r2SCAN+rVV10 predicts that the band of the bend of SiH bonded to three Si (mixed with the wag of PH2 bonded to Si; 7 modes per cell) at the reacting site after the step PH3(g) → PH2* + H* (at two bonded surface atoms (bare Si and bare Si)) on otherwise H-covered Si(110) (1.3 nm² cell) (remark: the product may have lower forms) has a harmonic vibrational frequency (intensity-weighted average) of 632 cm^-1 and a vibrational wavenumber in the harmonic approximation with hydrogen exchanged for deuterium of 475 cm^-1.
PBEsol gives the band of the Si-O stretch of O bonded to Hf and Si (mixed with the antisymmetric Hf-O stretch of O bonded to Hf and Si; Si-O stretch of OH bonded to Si; the lower in wavenumber of 2 such; one mode per cell) at the reacting site after the step O-H* + O-HfCl3* → (O)2HfCl2* + HCl (earlier: HfCl4 binds at O-H and loses Cl as HCl) on a-SiO2 with 4.1 surface OH sites per nm² (cell area 1.5 nm²) (remark: such values missed their lab check in r2SCAN+rVV10; one small patch, and a learned potential made the glass; the product may have lower forms) a ν̃_harm of 966 cm^-1.